First-principles data

r2SCAN+rVV10 predicts that near-interface oxygen vacancy in a-HfO2/a-SiO2, structural model 2 (1.2 Å into the amorphous SiO2 from interface 1, total charge 0, reaction: Si-Si + HF → Si-F + H-Si) (remark: one path at one site in one model; an end point may not be fully relaxed; may include a change elsewhere in the stack; the reactants have a lower arrangement; the products have a lower arrangement; not checked against measurements) has a reaction energy of -0.42 eV.